{"formula": "orthorhombic lithium cyanide", "sg": "Pnma, orthorhombic", "experimental value": "density 1.025 g/cm³ (orthorhombic)", "xc": "DFT (PBE)", "mass density [g/cm^3]": 1.00, "ΔE vs. competing phases [meV atom⁻¹]": 302, "cohesive energy E_c [eV per atom]": 5.18}
{"formula": "SrCd2P2", "sg": "P-3m1", "xc": "DFT (r2SCAN)", "ΔE_f [eV per atom]": -0.75}
{"formula": "half-Heusler MgLiSb", "xc": "r2SCAN+rVV10", "shear modulus G [GPa]": 10, "elastic modulus [GPa]": 28}
{"formula": "tetragonal Sn2Co6Mn3As", "sg": "I4/mmm, tetragonal", "xc": "DFT (r2SCAN)", "ΔE_f [eV per atom]": -0.16}